Computed values

Within MACE-MPA-0 (machine-learned potential), Ag₄Hg₂Si₂Te₅Se₃ in #1 is found to have a transverse sound velocity vt of the polycrystalline aggregate of 1.364 km s⁻¹ and a Debye temperature from elastic constants of 146.4 K.
Within HSE12, Sn₂Si₂CGe₃ in #38 is found to have a transverse sound velocity vt of the polycrystalline aggregate of 3.085 km s⁻¹ and a Debye temperature from elastic constants of 367.7 K.